DFT results

Na3CeNp2Te6 [C2/m]; r2SCAN+rVV10; conduction-band effective mass along the [10−1] axis: 1.9 m0; conduction-band effective mass along the [101] axis: 3.3 m0; me* along b: 3.3 m0
SrSn(AsO4)2 [C2/m]; r2SCAN; Pugh's ductility index (B/G): 1.56; longitudinal acoustic velocity: 4.95 km s⁻¹; shear wave velocity: 2.91 km s⁻¹; Debye velocity: 3.23 km s⁻¹; Debye characteristic temperature: 396 K; minimum lattice thermal conductivity: 1.0 W m-1 K-1